[MGGAC] GaScMg (No. 157), neutral V_Ga (next to 6 Mg and 3 Sc), 27-atom cell: density of states within about 0.4 eV of the Fermi level = 0.363 states/eV per atom
[r2SCAN meta-GGA] V5S8 (No. 12): magnetic moment = 0.7 μB/atom
[PET-OMat-S (machine-learned potential)] Mg3Ir2PtIn3 (P-62m): lowest optical phonon at the zone centre (negative if imaginary) = 56.78 cm⁻¹
[DFT (PBEsol)] MnRb2I6 (No. 225), neutral I_Mn, 36-atom cell, from the pure elements: formation energy = 2.0 eV